Simulation summary

Calculations on a surface O atom (bonded to H and Si, and to Al of the adsorbate; donating an H bond to O; 0.1 Å below the adsorbate-free surface's top heavy atom) beside the adsorbed product of the step Al-O-H* + Hf(NMe2)4 → Al-O-Hf(NMe2)3* + HNMe2 (earlier: AlMe3 monomer binds at O-H and loses Me as CH4, then H2O replaces the grafted group's Me with OH, releasing CH4 (twice)) on α-cristobalite SiO2(101) with 4.9 single silanols per nm² (coverage 0.61 per nm²) with r²SCAN+rVV10 (remark: the product may have lower forms) yield a bond length O-H of 0.99 Å, a bond length O-Si of 1.70 Å, a bond length O-Al (to the adsorbate) of 1.92 Å and a hydrogen-bond length from H to its acceptor (donated to O) of 2.08 Å.

Calculations on a surface O atom (bonded to H and Hf, and to Si of the adsorbate; donating an H bond to O; 0.4 Å above the adsorbate-free surface's top heavy atom) beside reacted SiMe3(OMe) (split into C3H9Si (on O) and CH3O (on Hf)) on hydroxylated (-111) face of monoclinic-phase HfO2 bearing 2.3 terminal and 2.3 bridging OH groups per square nanometer (coverage 0.76 × 10¹⁴ cm⁻²) with r²SCAN+rVV10 (remark: other products may be lower) yield a bond length O-H of 0.99 Å, a bond length O-Hf of 2.30 Å, a bond length O-Si (to the adsorbate) of 1.69 Å and a hydrogen-bond length from H to its acceptor (donated to O) of 1.82 Å.